monoclinic Ca4LuO(BO3)3 [Cm, No. 8] | r2SCAN | energy spacing of the two uppermost valence bands: 0.09 eV
monoclinic C6H8N4O2 [P21/c, No. 14] | r2SCAN+rVV10 | energy spacing of the two uppermost valence bands: 0.00 eV
kalsilite (KAlSiO4) [P63, No. 173] | r2SCAN | energy spacing of the two uppermost valence bands: 0.00 eV
monoclinic K2MgZrSe4 [P2/m, No. 10] | r2SCAN+rVV10 | energy spacing of the two uppermost valence bands: 0.00 eV
orthorhombic RbCu2TaSe4 [Ama2, No. 40] | r2SCAN+rVV10 | energy spacing of the two uppermost valence bands: 0.00 eV
triclinic C11H14ClN3O2S [P-1, No. 2] | r2SCAN+rVV10 | energy spacing of the two uppermost valence bands: 0.05 eV
orthorhombic Cs2S5 [P212121, No. 19] | r2SCAN+rVV10 | energy spacing of the two uppermost valence bands: 0.00 eV
orthorhombic CsLi2Br3 [Immm, No. 71] | r2SCAN+rVV10 | energy spacing of the two uppermost valence bands: 0.45 eV
hexagonal MoO3 [P63, No. 173] | r2SCAN | energy spacing of the two uppermost valence bands: 0.12 eV
YAg3P2S8 [C2/c] | r2SCAN | energy spacing of the two uppermost valence bands: 0.00 eV
tetragonal Rb2K3S3 [I4/m, No. 87] | r2SCAN+rVV10 | energy spacing of the two uppermost valence bands: 0.00 eV
tetragonal Rb2LaReN4 [I-4, No. 82] | r2SCAN | energy spacing of the two uppermost valence bands: 0.00 eV
C7H10N2O5 [P21] | r2SCAN+rVV10 | energy spacing of the two uppermost valence bands: 0.07 eV
Cs3CaZn2F9 [P-3m1] | r2SCAN | energy spacing of the two uppermost valence bands: 0.00 eV
Bi2(SO4)3 [R-3c] | r2SCAN | energy spacing of the two uppermost valence bands: 0.21 eV
monoclinic Rb4H2IBr [P2/m, No. 10] | r2SCAN+rVV10 | energy spacing of the two uppermost valence bands: 0.22 eV
CsCl-type SrS | r2SCAN | energy spacing of the two uppermost valence bands: 2.17 eV
rhombohedral Sr2Re6S11 [R-3c, No. 167] | r2SCAN | energy spacing of the two uppermost valence bands: 0.00 eV
half-Heusler HfNiPb | r2SCAN | energy spacing of the two uppermost valence bands: 0.00 eV
Cd2ZnTeO6 [R3] | r2SCAN | energy spacing of the two uppermost valence bands: 0.00 eV
orthorhombic Bi3AlS6 [Cmc21, No. 36] | r2SCAN+rVV10 | energy spacing of the two uppermost valence bands: 0.00 eV
LuGaO3 [P63cm] | r2SCAN | energy spacing of the two uppermost valence bands: 0.00 eV
rhombohedral RbAuF6 [R-3m, No. 166] | r2SCAN | energy spacing of the two uppermost valence bands: 0.05 eV
rhombohedral CsSb(PO4)2 [R-3, No. 148] | r2SCAN | energy spacing of the two uppermost valence bands: 0.00 eV
monoclinic Tl3YCl6 [C2, No. 5] | r2SCAN+rVV10 | energy spacing of the two uppermost valence bands: 0.11 eV
rhombohedral NiSi64 [R-3m, No. 166] | r2SCAN | energy spacing of the two uppermost valence bands: 0.00 eV
orthorhombic La2GaSbO7 [Imma, No. 74] | r2SCAN | energy spacing of the two uppermost valence bands: 0.06 eV
phenakite-type LiZnAsO4 | r2SCAN | energy spacing of the two uppermost valence bands: 0.01 eV
triclinic C16H12Cl2O4 [P-1, No. 2] | r2SCAN+rVV10 | energy spacing of the two uppermost valence bands: 0.01 eV
orthorhombic BiP3O9 [C2221, No. 20] | r2SCAN | energy spacing of the two uppermost valence bands: 0.00 eV
rhombohedral CaSn3Cl8 [R-3m, No. 166] | r2SCAN+rVV10 | energy spacing of the two uppermost valence bands: 0.11 eV
KLiTiF6 [P312] | r2SCAN | energy spacing of the two uppermost valence bands: 0.00 eV